DFT results

Crystal; Symmetry; Theory; Remark; Total magnetic moment per atom [μ_B/atom]
moganite-type AlPO4; -; DFT-r2SCAN; -; 0.00
AgTiIO6; #149; r²SCAN+rVV10; -; 0.00
Zr2Te5; C2/m; r²SCAN+rVV10; -; 0.00
ordered Zr0.5Ti0.5O2; #5; r²SCAN+U; -; 0.00
ZnCrF4; #2; r²SCAN+U; -; 0.00
Cu4VO4; #71; DFT-HSE06; -; 0.00
GaGeBi2; P63/mmc; r²SCAN+rVV10; -; 0.00
TiSe2S; #11; r²SCAN+rVV10; -; 0.00
Sr4CoN3; #12; DFT-r2SCAN; the magnetic order is undecided; 0.00
HfVMnC; #107; DFT-r2SCAN; -; 0.13
MnFe2Pd; #123; DFT-r2SCAN; -; 2.50
CoRh3O6; #166; r²SCAN+U; -; 0.01
Sr2LaO3; #139; DFT-r2SCAN; -; 0.00
Co3Ge; #194; DFT-r2SCAN; the magnetic order is undecided; 1.09
RbNdTa2O6; #2; DFT-r2SCAN; 4f moments left out; 0.00
CaBi2TeSe3; C2/m; DFT-r2SCAN; -; 0.00